We ran LAK on r2SCAN geometries on an O atom (bonded to 4 In at 2.14 to 2.27 Å) in amorphous InGaZnO4 (cooled at 3 K/ps) (defect-free, quenched sample 1) (remark: such values missed their lab check; a learned potential made the glass; the sign means little, as η is near 1) and found that its C_Q(¹⁷O) is 2.41 MHz.